Simulation summary

Within PET-OMat-S (machine-learned potential), Ti3AlC2 (space group P63/mmc) is found to have a volume of 13 Å³/atom.
tetragonal ZrHfO4 (space group P-4m2, #115) was studied in GGA-PBEsol, where its shear modulus (Hill average) equals 70.04 GPa, its Young's modulus (Hill average) equals 187.7 GPa, its elastic constant C11 equals 379.3 GPa, its elastic constant C12 equals 232.1 GPa and its elastic constant C13 equals 68.97 GPa.